With r²SCAN, we obtain for a (110) slab of Ca₃MgIn₄ (space group No. 123) (7.9 Å slab) an average distance from each atom to its closest neighbor of 3.205 Å and a shortest interatomic contact of 3.031 Å.
With TPSS, we obtain for a (010) slab of CoSb2-type iridium dinitride (4.9 Å slab) (remark: doubtful) a work function φ of 5.57 eV.
Calculations on In_Zn in Sr₂ZnTeO₆ (space group No. 12) (1-in-4 replacement) with r²SCAN yield a cell length a of 9.812 Å, a b of 5.666 Å, a cell parameter along the c axis of 5.722 Å, a mean distance between the dopant and its 6 nearest neighbours of 2.129 Å and a lattice volume change on a per-atom basis of 3.063 %.
Calculations on Mgᵢ[0] in MgNiF₅ (space group No. 15) (periodic cell with 28 atoms) with HSE (remark: not the ground state) yield a computed gap between the highest occupied and lowest unoccupied levels of 0.144 eV, a net spin magnetic moment per cell of 8 μ_B and a highest spin moment of any atom of 2.152 μ_B.
With r²SCAN, we obtain for Ag substituting for Al (site 4 of 4) in Mo3Al8 (space group C2/m) (1 in 24) a cell length a of 9.171 Å, a b of 3.672 Å, a cell parameter along the c axis of 10.01 Å, a mean distance between the dopant and its 12 nearest neighbours of 2.787 Å and a lattice volume change on a per-atom basis of 0.612 %.
Calculations on a (111) film of K₂TcCl₆ (potassium hexachlorotechnetate(IV)) (thickness ~11 Å, Cs replacing the outermost K atoms) with GGA-PBEsol yield a work function φ of 4.77 eV.
Calculations on Fe_Mn in tetragonal MnRh₂Sb (1-in-8 replacement) with PBEsol+DMFT yield a largest paramagnetic-state d-shell local moment at long times of 3.842 μ_B and a maximum equal-time d-shell moment of 3.947 μ_B.
Calculations on As_Te in Cu₂CdSiS₂Te₂ (space group No. 5) (1-in-8 replacement) with PET-OMat-S (machine-learned potential) yield a substitution energy E_sub of 0.43 eV.
With HSE, we obtain for Cd_Mg (4-fold site) in Mg₂SiO₄ (dimagnesium silicate) (space group No. 36) (1-in-20 replacement) a computed widest DOS gap near the Fermi level EF of 6.190 eV and a computed gap between the highest occupied and lowest unoccupied levels of 6.190 eV. Experiment gives undoped Mg2SiO4 (forsterite, Pnma) a band gap of 8.7 eV (300 K, normal-incidence specular reflectance).
With GGA-PBEsol, we obtain for v_Mn[0] in MnCo₂Ga₄ (space group No. 123) (28-atom simulation cell, with respect to the elemental phases) (remark: doubtful: it relaxed to a cell whose proportions differ from the given one's by over 8%) a formation energy E_f of 0.47 eV.
With HISS, we obtain for a neutral Sc-on-Al antisite in Sc2InAlN4 (space group P4/mmm) (32-atom cell) a computed widest DOS gap near the Fermi level EF of 2.462 eV and a computed gap between the highest occupied and lowest unoccupied levels of 2.462 eV.
Calculations on a (112̄0) slab of CsHgBiF₆ (space group No. 149) (12.5 Å slab) with r²SCAN yield an electron affinity of 2.88 eV.
Calculations on v_Se[0] (site 1 of 3) in a sheet of ZrSnSe₄ (periodic cell with 36 atoms) with GGA-PBEsol (remark: doubtful) yield a work function φ of 5.20 eV.
Calculations on Cu_Mn in Mn₂Co₄AlGe (space group No. 166) (1-in-8 replacement) with GGA-PBEsol yield a cell length a of 3.984 Å, a cell parameter along the c axis of 19.52 Å, a mean distance between the dopant and its 8 nearest neighbours of 2.456 Å and a lattice volume change on a per-atom basis of -0.208 %.
With GGA-PBEsol, we obtain for In_Si in orthorhombic beryllium silicon nitride (space group No. 33) (1-in-8 replacement) (remark: doubtful: the cell isn't fully relaxed) a substitution energy E_sub of 6.51 eV.
With DFT-LDA, we obtain for v_B[0] (site 1 of 3) in AlB₃P₄ (space group No. 160) (32-atom simulation cell, with respect to the elemental phases) (remark: doubtful: it includes the strain energy of another functional's geometry) a formation energy E_f of 2.90 eV.
With r²SCAN, we obtain for a (110) slab of Y₃AgCu₂ (space group No. 123) (9.8 Å slab) a work function φ of 3.29 eV.
With HSE, we obtain for LiZn₂GaSe₄ (space group No. 121) a computed widest DOS gap near the Fermi level EF of 2.758 eV and a computed gap between the highest occupied and lowest unoccupied levels of 2.758 eV.
Calculations on a neutral In vacancy (site 1 of 4) in ScIn4GaN6 (space group Cm) (36-atom cell, from the pure elements) with HSE yield a formation energy E_f of 6.32 eV.
Calculations on a (001) slab of Ca₂Ag₃In₂ (space group No. 12) (6.5 Å slab) with r²SCAN yield an average distance from each atom to its closest neighbor of 2.907 Å, a slab thickness between the outermost nuclei of 5.466 Å and a shortest interatomic contact of 2.735 Å.
Calculations on TiPtS3Te (space group P3m1) with HSE06+D3(BJ) yield a N(E) within ~0.4 eV of EF of 0.256 states/eV per atom.
With HSE, we obtain for a neutral Ge vacancy (next to 4 Si) in SiGe (space group R3) (32-atom cell) a computed gap between the highest occupied and lowest unoccupied levels of 0.000 eV.
With GW (G₀W₀@r²SCAN), we obtain for a (001) slab of KCl₃ (potassium trichloride) (space group No. 2) (15.2 Å slab) a computed electronic band gap of 5.97 eV.
With HSE, we obtain for Ti_Zn in Cu₂ZnSnS₄ (copper zinc tin sulphide) (space group No. 82) (1-in-5 replacement) a computed widest DOS gap near the Fermi level EF of 1.235 eV and a computed gap between the highest occupied and lowest unoccupied levels of 0.168 eV.